Simulation summary

Task: estimate the HSE06 on r²SCAN geometries result for an In atom (neighbours O at 2.10, 2.15, 2.16, 2.19 and 2.20 Å; nearest metal Zn at 2.99 Å; 2.3 Å from the defect) at an O vacancy with one H 3.5 Å away (charge 0; as H on metal; the missing O was bonded to 3 In; the metals nearest to the vacant site are In at 2.0 Å, In at 2.3 Å, In at 2.5 Å, In at 2.8 Å and Zn at 3.4 Å) in amorphous In-Ga-Zn oxide (In:Ga:Zn = 5:1:6) (remark: not checked against measurements; a learned potential made the glass; it may ionize in a larger cell; this method's Ga and In couplings were 30 to 70% too small in two measured radicals; the isotropic part lacks core polarization; this form is never the stable one in HSE06).
Answer: isotropic part of the ¹¹⁵In hyperfine tensor 114 MHz, ¹¹⁵In HFCC (smallest-magnitude principal component) 104 MHz, ¹¹⁵In HFCC (intermediate-magnitude principal component) 105 MHz and ¹¹⁵In HFCC (largest-magnitude principal component) 133 MHz